Simulation summary

[r2SCAN] Ca₂HfPt₄Si₃ in #115: volume per atom = 18.4 Å³ per atom
[r²SCAN+rVV10] HgSnS in #156: m_h* (ab plane) = 3.5 m0, m*_h,∥c = 0.13 m0